First-principles data

In4TeS (C2/m), 2 + 2 superlattice by PET-MAD-S 1.6 (machine-learned potential) → volume per atom 28 Å^3/atom
Sb2S2Te, two-dimensional structure, two monolayers in the same orientation, sulfur above sulfur by rev-vdW-DF2 → interlayer binding energy of the bilayer 0.172 J/m²
ordered In2Se0.5S0.5 (R3m, no. 160), (1,1) superlattice by PET-MAD-S 1.6 (machine-learned potential) → VRH shear modulus G 16.05 GPa, aggregate Young's modulus Y (VRH) 39.71 GPa, maximum zone-centre phonon frequency ω_max of the modelled cell 170.6 cm-1, Poisson's ratio from the Hill-averaged bulk and shear moduli 0.237, longitudinal wave velocity of the polycrystalline aggregate 2.818 km/s, polycrystalline transverse sound velocity 1.654 km/s
BaMg2AuCd (I4mm, no. 107) by SevenNet-0 (machine-learned potential) (remark: doubtful: it relaxed to a cell whose proportions differ from the given one's by over 8%) → elastic stiffness c44 14.23 GPa, maximum zone-centre phonon frequency ω_max of the modelled cell 166.1 cm-1, Poisson's ratio from the Hill-averaged bulk and shear moduli 0.364, longitudinal wave velocity of the polycrystalline aggregate 2.927 km/s, polycrystalline transverse sound velocity 1.355 km/s, Debye temperature derived from elastic moduli 149.2 K